{"compound": "SiCO4", "space_group": "I-4", "method": "DFT-HSE06", "computed least direct gap [eV]": 9.53}
{"compound": "ordered Ge0.5Si0.5H", "space_group": "P213", "method": "DFT-HSE06", "computed least direct gap [eV]": 3.76}
{"compound": "cesium lutetium oxide (CsLu3O5)", "space_group": "P-6m2", "method": "r2SCAN+rVV10", "computed least direct gap [eV]": 3.59}
{"compound": "barium calcium titanium oxide (BaCaTi2O6)", "space_group": "R3m", "method": "DFT-HSE06", "computed least direct gap [eV]": 3.86}
{"compound": "Pb2GaSbO6", "space_group": "Fm-3m", "method": "DFT-HSE06", "computed least direct gap [eV]": 2.76}
{"compound": "potassium iron palladium fluoride (KFePdF6)", "space_group": "Pmna", "method": "r2SCANh", "computed least direct gap [eV]": 2.43, "density [g/cm³]": 3.91}
{"compound": "bismuth iron oxide", "space_group": "Pcca", "method": "r2SCAN+rVV10", "computed least direct gap [eV]": 2.28}
{"compound": "barium silver oxide (BaAg2O4)", "space_group": "Cmmm", "method": "DFT-HSE06", "computed least direct gap [eV]": 2.63}
{"compound": "CsSnSb", "space_group": "P63mc", "method": "HSEsol", "computed least direct gap [eV]": 0.59, "density [g/cm³]": 5.18, "energy above competing phases [meV/atom]": -5}
{"compound": "lithium silver iodide (LiAg3I4)", "space_group": "P-43m", "method": "DFT-HSE06", "computed least direct gap [eV]": 3.09}
{"compound": "LiLuS2", "space_group": "R-3m", "method": "DFT-HSE06", "computed least direct gap [eV]": 4.21}
{"compound": "MoO5Se", "space_group": "Cc", "method": "r2SCAN+U", "computed least direct gap [eV]": 1.98}
{"compound": "NaAgI2", "space_group": "Cmmm", "method": "DFT-HSE06", "computed least direct gap [eV]": 2.38}
{"compound": "cesium molybdenum selenide (Cs2MoSe4)", "space_group": "Pnma", "method": "r2SCAN+rVV10", "computed least direct gap [eV]": 1.39}
{"compound": "dirubidium manganese tetrafluoride", "space_group": "I4/mmm", "method": "r2SCANh", "computed least direct gap [eV]": 4.44, "density [g/cm³]": 4.08, "lab value": "density = 3.95 g/cm³ (K2NiF4 type, 293 K, pycnometry)"}
{"compound": "Na2MgSnSe4", "space_group": "Pmn21", "method": "r2SCAN+rVV10", "computed least direct gap [eV]": 1.63}